Simulation summary

crystal	space group	theory	remark	magnetic moment per atom [μB per atom]
In₁₈VMo₂O₃₆	P1	r²SCAN	the magnetic order is undecided	0.02
CeNi₂Cu₂Al	Cmmm	r²SCAN	the magnetic order is undecided	0.00
Ca₇BeMo₈O₃₂	P1	r²SCAN	-	0.00
Au₂TlBi₂	P4/nmm	r2SCAN+rVV10	-	0.00
Ag₂InGaSe₄	I-42m	r²SCAN	-	0.00
Bi4Ti3O12	I4/mmm	r2SCAN+rVV10	-	0.00
GeSiSe₃	C2/m	r2SCAN+D4	-	0.00
SrAgP	P6₃/mmc	r²SCAN	-	0.00
SrCa₄O₅	R-3m	r2SCAN+rVV10	-	0.00
CoNb₄Te₄	Pbam	r2SCAN+rVV10	-	0.00
CuRh2Te4	Fd-3m	r²SCAN	-	0.00
Ga₄SnSb₂Se	I-4	r²SCAN	-	0.00
Nb2InB	P63/mmc	r²SCAN	-	0.00
K₂TiS₃	C2/c	r²SCAN	-	0.00
θ-CuGa₂	-	r²SCAN	-	0.00
CaCuP	P6₃/mmc	r²SCAN	-	0.00
K₂U₃Te₄O₁₈	P-1	r2SCAN+rVV10	-	0.00
Sb₂Se	P-3m1	rev-vdW-DF2	-	0.00
MgSnSb₂	I-42d	r²SCAN	-	0.00
2H-LiNbS₂	-	r²SCAN	-	0.00
Mg₁₅GeSe₈S₈	Fmm2	r2SCANh	-	0.00
cesium arsenic bromide	P-3m1	r2SCAN+rVV10	-	0.00
Ni₇Ru	Fm-3m	OFR2	-	0.64
TlYW₂O₈	C2/c	r²SCAN	-	0.00